{"compound": "AlIrLaZn₂", "space_group": "#44", "method": "r2SCAN", "hyperbolic bandwidth [eV]": 0.00, "mean interband ε″ (800–2500 nm)": 51}
{"compound": "Bi₂LaO₈Ru", "space_group": "#65", "method": "r2SCAN", "hyperbolic bandwidth [eV]": 0.15, "mean interband ε″ (800–2500 nm)": 6.8}
{"compound": "Y2PtZn16", "space_group": "R3m", "method": "r2SCAN", "hyperbolic bandwidth [eV]": 0.00, "mean interband ε″ (800–2500 nm)": 54}
{"compound": "Co₃FeHf₂", "space_group": "#166", "method": "r2SCAN", "hyperbolic bandwidth [eV]": 0.00, "mean interband ε″ (800–2500 nm)": 41}
{"compound": "Fe7Ni2", "space_group": "P-3m1", "method": "r2SCAN", "hyperbolic bandwidth [eV]": 0.00, "mean interband ε″ (800–2500 nm)": 29}
{"compound": "Ca₂GaZn₃", "space_group": "#8", "method": "r2SCAN", "hyperbolic bandwidth [eV]": 0.00, "mean interband ε″ (800–2500 nm)": 39}
{"compound": "PaPtBe", "space_group": "P63/mmc", "method": "r2SCAN", "hyperbolic bandwidth [eV]": 0.00, "mean interband ε″ (800–2500 nm)": 31}
{"compound": "Ag2Au2Zn7", "space_group": "C2/m", "method": "r2SCAN", "hyperbolic bandwidth [eV]": 0.00, "mean interband ε″ (800–2500 nm)": 36}